Calculated properties

[r2SCAN-D4/SMD//B3LYP-D4] H3PO4-mediated Si–O bond cleavage of Si(OH)3-OH in water, 1 supplementary explicit water, [etchant] 1 mol/L, associative route offered as an alternative to the lowest one found (remark: this method missed its lab check): ΔG‡(25 °C, largest rise from reactants or any earlier minimum) = 49.7 kJ mol⁻¹
[r2SCAN with semicore states] amorphous In2O3, In atom (bonded to 6 O at 2.07 to 2.34 Å), defect-free, quenched sample 6 (remark: such values missed their lab check, which had only other elements; a learned potential made the glass): ¹¹⁵In C_Q = 191 MHz
[ωB97X-D3(BJ)] gaseous CrO(BCl2O)Cl3: electric dipole moment = 0.69 D
[HISS] corundum (Al2O3), Ta(i), spin state with total moment 1 μB for defect charge 0 and 2 μB for defect charge -1, metastable form of the defect at charge 0 (remark: one charge is never the lowest (negative U); the spin is unsure; such values missed their lab check): optical ionization energy (vertical) for electron detrapping from charge -1 = 3.68 eV, vertical optical emission energy, defect to valence band, charge -1 before capture = 5.77 eV
[rev-vdW-DF2] SiH3CH3* → CH3* + SiH3* step on Si-terminated tetragonal-phase MoSi2(112) at a pre-coverage of 16.9 Si nm⁻², A = 1.24 nm² (remark: the layer has a lower arrangement that the search missed; the surface itself rearranges; counts from the reactant's rearranged layer; the top may be too high, as its layer is in a higher form than the reactant's): TS C···Si distance (bond cleavage) = 2.16 angstrom, transition-state imaginary-mode wavenumber with immobile slab atoms, sign dropped = 254 1/cm, net Bader charge on the adsorbate in the activated complex = -0.11 e, change in forward activation energy on including zero-point energy = -0.03 eV
[transition-state theory on RPBE with r2SCAN+rVV10's prefactor] a single Pd adatom on Al(111) (remark: the same calculation in r2SCAN+rVV10 missed its lab check on barriers; only a scale, as the barrier is under 3 kT): hop frequency per pathway in the easiest direction at 25 °C = 1.7e+11 s⁻¹, hop frequency per pathway in the easiest direction at 100 °C = 2.8e+11 s⁻¹, hop frequency per pathway in the easiest direction at 250 °C = 5.2e+11 s⁻¹, hop frequency per pathway in the easiest direction at 400 °C = 7.4e+11 s⁻¹
[rev-vdW-DF2] a 5-layer stack of WSe2 in AbA BcB CbC BaB AbA stacking, sites lettered from the bottom, anions in capitals (remark: not checked against measurements; sensitive to the choice of valence shells): interlayer binding energy E_b per interface = 22.79 meV/Å^2
[a mean-field microkinetic model on rev-vdW-DF2 (worse than guessing on published processes)] thermal ALD of Mo5Si3 on Si-terminated Mo5Si3(110) from Mo((CH3)3CN)2(N(CH3)2)2, then SiH3N(CH3)2, doses: 10 Pa for 2 s then 100 Pa for 10 s, with 5 s purges (remark: this model missed its lab check; growth from the precursor alone may be false; the model has no sink for the precursor's carbon, so any that stays limits growth; no growth of Mo5Si3, with solid SiC favoured; that may be false, as this functional puts deposition too far uphill; not yet steady): net growth per cycle (GPC) of Mo at 300 °C = 0.047 atoms/nm², net growth per cycle (GPC) of Si at 300 °C = 0.094 atoms/nm², net growth per cycle (GPC) of Mo at 400 °C = 0.14 atoms/nm², net growth per cycle (GPC) of Si at 400 °C = 0.29 atoms/nm²